formula  case  method  remark  ΔE<sub>vac</sub> (P+ surface minus P− surface) [eV]
a free-standing (111) film of 5 cation layers cut from polar orthorhombic (Pca21) Hf0.5Zr0.5O2  polar axis c, Hf and Zr in alternate planes, with 1 × (F⁻ added on the positive face and H⁺ added on the negative face) per 45 Å² cell  LDA on r²SCAN+rVV10 geometries  not checked against measurements; sensitive to the arrangement of H  1.14
freestanding HfO<sub>2</sub> membrane with (011) faces and 12 cation layers, derived from the polar oIII polymorph (Pca2_1)  c as the polar axis, unpassivated  LDA on r²SCAN+rVV10 geometries  not checked against measurements; it may have no barrier to the lower form; only metastable  -2.69
freestanding ZrO<sub>2</sub> membrane with (001) faces and 12 cation layers, derived from the polar oIII polymorph (Pca2_1)  c as the polar axis, uptake of 2 H<sub>2</sub>O per surface plus transfer of 1 H⁺ from the positive to the negative surface, cell area 27 Å²  r²SCAN on r²SCAN+rVV10 geometries  not checked against measurements; sensitive to the arrangement of H  0.92